Calculated properties

1. bixbyite indium oxide, In vacancy (V_In), charge 0, spin 1/2, on the In site with 6 O at a mean 2.19 Å, about C2 symmetry, nucleus: In with 6 O at 2.07 to 2.28 Å, 4.43 Å from the atom with the most spin, mean of 2 alike: DD-PBE0 on HSE06 geometries (remark: the isotropic part lacks core polarization) isotropic part of the ¹¹⁵In hyperfine interaction -2.08 MHz, ¹¹⁵In anisotropic HF coupling A_aniso (A∥ = A_iso + 2A_aniso) 0.15 MHz